## Ti6 supported on trimethylsilylated α-cristobalite SiO2(101) with OSiMe3 and OH surface densities of 2.4 and 2.4 nm⁻², respectively, lowest-energy non-flat-lying structure
r2SCAN+rVV10 results
remark: may include a change of the surface itself; an atom lies within the surface; the program warned about an electronic state; the heaped form may be barely stable, or a saddle
shortest Ti-Ti distance in the cluster: 2.34 angstrom
shortest bond length to surface H: 2.19 angstrom
net spin magnetization of the cluster by Hirshfeld partitioning: 1.9 Bohr magnetons
E_adh, frozen free-cluster reference (positive = bound): 1.99 eV